{"compound": "3C-silicon carbide", "space_group": "F-43m, no. 216", "system": "N_i, in its lowest form at each charge", "method": "HSE06", "remark": "not checked against measurements", "relaxation volume (charge +2, Fermi level at the valence band top) [Å³]": 10.2, "relaxation volume (charge +2, Fermi level at the conduction band bottom) [Å³]": 9.3, "slope of the formation energy with tensile biaxial strain in the (001) plane (charge +2, Fermi level at the valence band top, minimum over orientations) [meV/%]": -255, "slope of the formation energy with tensile biaxial strain in the (001) plane (charge +2, Fermi level at the valence band top, maximum over orientations) [meV/%]": -76, "slope of the formation energy with tensile strain under uniaxial stress along [110] (charge +2, Fermi level at the valence band top, minimum over orientations) [meV/%]": -135, "slope of the formation energy with tensile strain under uniaxial stress along [110] (charge +2, Fermi level at the valence band top, maximum over orientations) [meV/%]": -31}
{"compound": "cadmium telluride (CdTe)", "space_group": "F-43m, no. 216", "system": "Te vacancy at the (111) coherent twin boundary, a rotation twin, charge 0", "method": "r2SCAN", "relaxation volume (far from the fault) [Å³]": -24.5}
{"compound": "fluorite-type CoSi2", "space_group": "Fm-3m", "system": "Al on Co's site", "method": "RPBE", "remark": "not checked against measurements", "relaxation volume [Å³]": 11.1, "slope of the formation energy with tensile biaxial strain in the (001) plane [meV/%]": -89, "slope of the formation energy with tensile strain under uniaxial stress along [100] [meV/%]": -27}
{"compound": "rhodium metal (Rh)", "system": "In_Rh", "method": "RPBE", "remark": "the same calculation in PBEsol missed its lab check", "relaxation volume [Å³]": 5.9, "slope of the formation energy with tensile biaxial strain in the (111) plane [meV/%]": -132, "slope of the formation energy with tensile strain under uniaxial stress along [100] [meV/%]": -36}
{"compound": "copper (Cu)", "system": "Sc_Cu", "method": "r2SCAN", "remark": "the same calculation in PBEsol missed its lab check", "relaxation volume [Å³]": 9.4, "slope of the formation energy with tensile biaxial strain in the (111) plane [meV/%]": -123, "slope of the formation energy with tensile strain under uniaxial stress along [100] [meV/%]": -16}
{"compound": "gallium(III) nitride (GaN)", "system": "B_i, in the lowest form on its migration path", "method": "PBEsol", "remark": "a rival form or path lies close; not checked against measurements", "relaxation volume (charge +1, Fermi level at the valence band top) [Å³]": 13.9, "relaxation volume (charge +1, Fermi level at the conduction band bottom) [Å³]": 19.5}
{"compound": "TiAl", "space_group": "P4/mmm", "system": "O trapped at a vacancy of Ti, O next to 2 Al and 3 Ti", "method": "r2SCAN", "remark": "run without spin, though r2SCAN would give the crystal moments; rough, from a coarse k-mesh", "relaxation volume [Å³]": -2.4}
{"compound": "m-zirconium dioxide", "system": "N_O–C_O complex, in its lowest form at each charge", "method": "r2SCAN", "remark": "not checked against measurements", "relaxation volume (charge +1, Fermi level at the valence band top) [Å³]": 2.5, "relaxation volume (charge +1, Fermi level at the conduction band bottom) [Å³]": 2.6, "slope of the formation energy with tensile biaxial strain in the (001) plane (charge +1, Fermi level at the valence band top) [meV/%]": 45, "slope of the formation energy with tensile strain under uniaxial stress along [100] (charge +1, Fermi level at the valence band top) [meV/%]": -16}
{"compound": "IGZO (InGaZnO4)", "space_group": "P2/m, no. 10", "system": "Sn_In, with its cations ordered, in its lowest form at each charge", "method": "r2SCAN", "remark": "not checked against measurements", "relaxation volume (charge +1, Fermi level at the valence band top) [Å³]": 0.8, "relaxation volume (charge +1, Fermi level at the conduction band bottom) [Å³]": 3.9, "slope of the formation energy with tensile biaxial strain in the (001) plane (charge +1, Fermi level at the valence band top) [meV/%]": 105, "slope of the formation energy with tensile strain under uniaxial stress along [100] (charge +1, Fermi level at the valence band top) [meV/%]": 24}
{"compound": "cubic diamond (carbon)", "system": "S_C, in its lowest form at each charge", "method": "HSE06", "relaxation volume (charge +2, Fermi level at the valence band top) [Å³]": 7.5, "relaxation volume (charge +2, Fermi level at the conduction band bottom) [Å³]": 9.2, "slope of the formation energy with tensile biaxial strain in the (001) plane (charge +2, Fermi level at the valence band top) [meV/%]": -388, "slope of the formation energy with tensile strain under uniaxial stress along [110] (charge +2, Fermi level at the valence band top) [meV/%]": -192}
{"compound": "rhombohedral LAO", "space_group": "R-3c, no. 167", "system": "Vac_O, in its lowest form at each charge", "method": "DD-r²SCAN", "remark": "rough, as the host's stress is far from linear; not checked against measurements", "relaxation volume (charge +2, Fermi level at the valence band top) [Å³]": 0.1, "relaxation volume (charge +2, Fermi level at the conduction band bottom) [Å³]": -2.5, "slope of the formation energy with tensile biaxial strain in the (001) plane (charge +2, Fermi level at the valence band top) [meV/%]": 15, "slope of the formation energy with tensile strain under uniaxial stress along [100] (charge +2, Fermi level at the valence band top, minimum over orientations) [meV/%]": -7, "slope of the formation energy with tensile strain under uniaxial stress along [100] (charge +2, Fermi level at the valence band top, maximum over orientations) [meV/%]": 9}
{"compound": "aluminum nitride (AlN)", "system": "Be_Al, in its lowest form at each charge", "method": "r2SCAN", "remark": "not checked against measurements", "relaxation volume (charge -1, Fermi level at the valence band top) [Å³]": -4.0, "relaxation volume (charge -1, Fermi level at the conduction band bottom) [Å³]": -10.7, "slope of the formation energy with tensile biaxial strain in the (001) plane (charge -1, Fermi level at the valence band top) [meV/%]": -25, "slope of the formation energy with tensile strain under uniaxial stress along [100] (charge -1, Fermi level at the valence band top) [meV/%]": -9}